DFT results

| crystal | symmetry | case | theory | HSE06 hole effective mass along the lightest direction [m_e] | largest principal hole effective mass (HSE06) [m_e] | assured DOS mass md* for holes from HSE06 [m_e] | valence band complexity factor Nv*K* from HSE06 | assured hole Fermi surface complexity factor (HSE06) | min[E_VB1(k) − E_VB2(k)] for the top two valence bands near the VBM (HSE06) [eV] |
|---|---|---|---|---|---|---|---|---|---|
| AgCuZnSnTe4 | I-4 | carriers: holes | HSE06 | 0.41 | 0.42 | 0.60 | 1.7 | 1.7 | 0.00 |
| Ag2MgGeTe4 | I-4 | carriers: holes | HSE06 | 0.36 | 0.62 | 0.50 | 1.0 | 1.0 | 0.02 |